Nb on Ga's site in wurtzite GaN (space group P63mc) (charge 0, spin 1, about C3v symmetry, nucleus: Ga with 4 N at 1.94 to 1.97 Å, 3.09 Å from the atom with the most spin, mean of 3 alike) was studied in HSE06 (remark: the isotropic part lacks core polarization), where its isotropic ⁶⁹Ga hyperfine coupling a equals 57.2 MHz and its axial ⁶⁹Ga hyperfine coupling b (A∥ = a + 2b) equals 1.56 MHz.